Calculated properties

crystal, space group, theory, nearest neighbours (Ge–Ge) [Å], nearest neighbours (In–Ge) [Å], nearest neighbours (Sr–Ge) [Å]
Sr3InGe3, C2/m, r²SCAN, 2.62, 2.78, 3.14